DFT results

Calculations on the Ru (10-14) grain boundary with S at interstitial site 1 with DFT-r2SCAN yield a segregation energy per defect of -2.70 eV, an E<sub>GB</sub> of 0.28 J/m² and a grain-boundary free volume of 0.572 Å. Calculations on a Σ5(310) copper grain boundary with oxygen occupying interstitial position 1 with DFT-r2SCAN yield a segregation energy per defect of -1.06 eV, an E<sub>GB</sub> of 0.13 J/m² and a grain-boundary free volume of 0.730 Å. With DFT-r2SCAN, we obtain for the Ru (10-11) GB with C_i at site 1 in a 2× cell a segregation energy per defect of -0.61 eV, an E<sub>GB</sub> of 0.2 J/m², a grain-boundary free volume of 0.255 Å and a specific resistance AR of 0.552 fΩ m². With DFT-r2SCAN, we obtain for a (10-13) boundary between ruthenium grains with interstitial oxygen impurities in cavities 1 and 3 a segregation energy per defect of -1.71 eV, an E<sub>GB</sub> of -1.66 J/m², a grain-boundary free volume of 0.889 Å and a specific resistance AR of 0.842 fΩ m². Calculations on a Σ5(210) copper grain boundary with sulfur occupying interstitial position 1 with PET-MAD (a learned potential) yield a segregation energy per defect of -1.01 eV, an E<sub>GB</sub> of -0.17 J/m² and a grain-boundary free volume of 1.27 Å. Calculations on a Σ5(310) copper grain boundary with carbon occupying interstitial position 2 with PET-MAD (a learned potential) yield a segregation energy per defect of -0.6 eV and a grain-boundary free volume of 0.432 Å. Calculations on the Mo Σ13(134) GB with the atom at its compressed site removed (2× supercell) with r2SCAN (on a learned potential's structure, coarse mesh) yield a segregation energy per defect of -0.214 eV and an E<sub>GB</sub> of 2.897 J/m². With r2SCAN (on a learned potential's structure, mesh ang: 32), we obtain for a Σ13(510) molybdenum grain boundary with sulfur replacing the host atom at the large-volume site a segregation energy per defect of -0.93 eV.